Calculated properties

r²SCAN+rVV10 run on rhombohedral Bi2Te3 in R-3m, Si on Te's site, on the 6c site with 3 Bi + 2 Te neighbours at a mean 3.36 Å finished: Bader charge of the Si atom (defect charge +4) = 0.46 e, Bader charge of the Si atom (defect charge 0) = -0.04 e, Bader charge of the Si atom (defect charge -2) = -0.18 e